Computed values

compound; space group; system; theory; result
PdNiSi2(0 1 0); Pmn21; 10.7 Å thin film; vdW-DF2; density of states within about 0.2 eV of the Fermi energy 0.340 states/eV per atom
HPbOCl; C2/m; two-dimensional (2D) nanosheet, 1L; PBE0@PBE; ionization energy 7.02 eV
rhombohedral GeTe; -; Ga replacing Ge, substituted fraction x = 1/16; SevenNet-l3i5 (machine-learned potential); ΔE_sub -0.17 eV
InBAsBi; R3m; Se substituting for Bi, 14.3% Se; r²SCAN; "a 4.084 Å; lattice constant c 20.38 Å; average bond length at the dopant site (3 nearest neighbors) 2.392 Å; change in average atomic volume -0.844 %"